compound	space group	case	functional	remark	result
LuF3(11-20) slab	P-3m1, No. 164	thickness t = 5.8 Å	r2SCAN meta-GGA	-	mean distance to the nearest neighbour 2.148 Å; distance between the film's outermost nuclei 4.976 Å; shortest distance between two atoms 2.107 Å
HfAuGa	P-6m2	(11-20) surface, 6.7 Å film	DFT (PBE)	-	mean distance to the nearest neighbour 2.738 Å; distance between the film's outermost nuclei 5.063 Å; shortest distance between two atoms 2.647 Å
ScAuGe	P63mc	(10-10) surface, 14.9 Å film	DFT (PBEsol)	-	mean distance to the nearest neighbour 2.658 Å; distance between the film's outermost nuclei 13.80 Å; shortest distance between two atoms 2.561 Å
FeGaCl6	R3, No. 146	nanosheet, N = 2 layers	rev-vdW-DF2	doubtful: the run may have ended in a false, metastable or unconverged electronic or spin state	mean distance to the nearest neighbour 2.279 Å; height between the outermost atoms 8.343 Å; mean spacing of the layers 5.708 Å
La2Si3N4O3(100) slab	P-421m, No. 113	thickness t = 7.8 Å	DFT (PBEsol)	-	mean distance to the nearest neighbour 1.754 Å; distance between the film's outermost nuclei 6.403 Å; shortest distance between two atoms 1.582 Å
Fe2Co2PtNi(010) slab	Amm2, No. 38	thickness t = 5.5 Å	DFT (PBEsol)	-	mean distance to the nearest neighbour 2.467 Å; distance between the film's outermost nuclei 3.701 Å; shortest distance between two atoms 2.416 Å
LiVF4(110) slab	I41/a, No. 88	thickness t = 5.1 Å	DFT (PBEsol)	-	mean distance to the nearest neighbour 1.889 Å; distance between the film's outermost nuclei 5.637 Å; shortest distance between two atoms 1.765 Å
half-Heusler LuPtBi(110) slab	-	thickness t = 11.5 Å	DFT-LDA	-	mean distance to the nearest neighbour 2.760 Å; distance between the film's outermost nuclei 9.669 Å; shortest distance between two atoms 2.635 Å
W2MoS3Se3	Cm, No. 8	nanosheet, thickness 1 layer	r²SCAN+D3(BJ)	-	mean distance to the nearest neighbour 2.442 Å; height between the outermost atoms 3.408 Å; lattice constant a 3.239 Å; lattice constant b 16.80 Å
ordered Mg0.5Zn0.5(100) slab	Pmmn, No. 59	thickness t = 4.7 Å	DFT (PBE)	-	mean distance to the nearest neighbour 2.756 Å; distance between the film's outermost nuclei 3.142 Å; shortest distance between two atoms 2.646 Å
B33 ZrNi(010) slab	-	thickness t = 4.9 Å	r2SCAN meta-GGA	-	mean distance to the nearest neighbour 2.604 Å; distance between the film's outermost nuclei 2.642 Å; shortest distance between two atoms 2.552 Å
ordered In0.75Ga0.25Se	Pm, No. 6	nanosheet, thickness 1 layer	PBE+D3(BJ)	-	mean distance to the nearest neighbour 2.587 Å; height between the outermost atoms 5.370 Å; lattice constant a 3.950 Å; lattice constant b 6.850 Å
ordered In0.8Ga0.2As(010) slab	Imm2, No. 44	thickness t = 10.8 Å	DFT (PBE)	-	mean distance to the nearest neighbour 2.602 Å; distance between the film's outermost nuclei 9.161 Å; shortest distance between two atoms 2.505 Å
Hf2CN	C2/m	(010) surface, 4.9 Å film	DFT (PBE)	-	mean distance to the nearest neighbour 2.233 Å; distance between the film's outermost nuclei 3.237 Å; shortest distance between two atoms 2.208 Å
TaMoSe4	Cm	sheet, 4 layers	PBE+D3(BJ)	-	mean distance to the nearest neighbour 2.554 Å; height between the outermost atoms 22.08 Å; mean spacing of the layers 6.234 Å
ordered Al0.5In0.5N(11-20) slab	R3m, No. 160	thickness t = 9.9 Å	DFT (PBEsol)	-	mean distance to the nearest neighbour 1.919 Å; distance between the film's outermost nuclei 8.723 Å; shortest distance between two atoms 1.809 Å